formula & space group & system & theory & result \\
\hline
Si₄C₃Ge & Amm2 & phosphorus at the germanium position (P_{Ge}), 1 in 4 & r2SCAN meta-GGA & unit-cell edge length a 3.248 Å; unit-cell parameter b 6.607 Å; cell parameter along the c axis 9.313 Å; mean distance between the dopant and its 4 nearest neighbours 2.163 Å; volume change per atom -0.848 % \\
tellurium & P3₁21 & chlorine at a substitutional site (Cl_{Te}), 1 in 27 & DFT (PBE) & unit-cell edge length a 4.600 Å; cell parameter along the c axis 5.781 Å; mean distance between the dopant and its 2 nearest neighbours 2.922 Å; volume change per atom -0.866 % \\
PdNi & P4mm & silver at the palladium position (Ag_{Pd}) (site 2 of 3), 16.7% Ag & DFT (PBEsol) & unit-cell edge length a 2.675 Å; cell parameter along the c axis 10.66 Å; mean distance between the dopant and its 12 nearest neighbours 2.701 Å; volume change per atom 1.171 % \\
nickel cobalt sulfide & I4₁/amd & magnesium at the cobalt position (Mg_{Co}), 1 in 8 & DFT (PBE) & unit-cell edge length a 6.688 Å; cell parameter along the c axis 9.419 Å; mean distance between the dopant and its 6 nearest neighbours 2.457 Å; volume change per atom 3.344 % \\
HfSSe & P2/m & - & PBE+D3(BJ) & unit-cell edge length a 5.942 Å; unit-cell parameter b 3.662 Å; cell parameter along the c axis 6.327 Å \\
Mo₂SSe₂Te & P3m1 & - & PBE+D3(BJ) & unit-cell edge length a 3.294 Å; cell parameter along the c axis 25.57 Å \\
MgTe & - & (10-10) film, about 7 Å thick & DFT (PBE) & unit-cell edge length a 4.233 Å; unit-cell parameter b 6.881 Å; mean nearest-neighbour distance 2.935 Å; geometric thickness (center to center of the outermost atoms) 6.101 Å \\
PbSnSTe & R3m & Ga substituting for Pb, 14.3% Ga & DFT (PBE) & unit-cell edge length a 4.357 Å; cell parameter along the c axis 21.45 Å; mean distance between the dopant and its 6 nearest neighbours 3.103 Å; volume change per atom -1.613 % \\
Ga₄TeSe₂S & P3m1 & - & PBE+D3(BJ) & unit-cell edge length a 3.813 Å; cell parameter along the c axis 15.95 Å \\
Bi₂BrI₅ & Cm & - & PBE+D3(BJ) & unit-cell edge length a 7.503 Å; unit-cell parameter b 12.84 Å; cell parameter along the c axis 6.871 Å; ρ 5.681 g/cm³; mean nearest-neighbour distance 3.022 Å; ∠(a, c) of the conventional cell 90.53 ° \\
Al₃Co & R3̄m & - & DFT (PBEsol) & unit-cell edge length a 2.804 Å; cell parameter along the c axis 24.65 Å; ρ 4.151 g/cm³; mean nearest-neighbour distance 2.517 Å; minimum distance between any two atoms 2.422 Å \\
Rh₂MgO₄ & I4₁/amd & - & r2SCAN meta-GGA & unit-cell edge length a 6.046 Å; cell parameter along the c axis 8.554 Å \\
Ga₂TeSe & P6₃mc & phosphorus at the selenium position (P_{Se}), 1 in 8 & PBE+D3(BJ) & unit-cell edge length a 3.935 Å; cell parameter along the c axis 16.05 Å; mean distance between the dopant and its 3 nearest neighbours 2.374 Å; volume change per atom -1.935 % \\
NbTaN₂ & Imm2 & - & DFT (PBEsol) & unit-cell edge length a 2.886 Å; unit-cell parameter b 2.888 Å; cell parameter along the c axis 10.22 Å; ρ 11.77 g/cm³; mean nearest-neighbour distance 2.206 Å; minimum distance between any two atoms 2.199 Å \\
Cd₄SSe₂Te & Pm & arsenic at the selenium position (As_{Se}) (site 2 of 2), under +2.25% of biaxial strain in the (010) plane ({11-20} on the underlying hexagonal axes), 12.5% As & DFT (PBEsol) & unit-cell edge length a 7.214 Å; unit-cell parameter b 4.183 Å; cell parameter along the c axis 7.662 Å; mean distance between the dopant and its 4 nearest neighbours 2.575 Å; volume change per atom -1.102 % \\
AlSc₃N₄ & C2/m & - & DFT (PBEsol) & unit-cell edge length a 10.23 Å; unit-cell parameter b 3.092 Å; cell parameter along the c axis 5.372 Å; ρ 4.317 g/cm³; mean nearest-neighbour distance 2.156 Å; ∠(a, c) of the conventional cell 99.57 ° \\